Calculated properties

(101)-oriented alpha-cristobalite SiO2 with 4.9 Q3 Si-OH surface sites per nm², band of the bend of CH bonded to two C (mixed with the C-C stretch of CH bonded to two C; the highest in wavenumber of 8 such; one mode per cell) at the reacting site after the step O-H* + SiPh(OMe)3 → O-SiPh(OMe)2* + MeOH, 1.6 nm² cell | DFT (PBEsol) (remark: not checked against measurements; another conformer than in r2SCAN+rVV10; the product may have lower forms) | IIR per cell (E ⊥ surface): 3.1 km/mol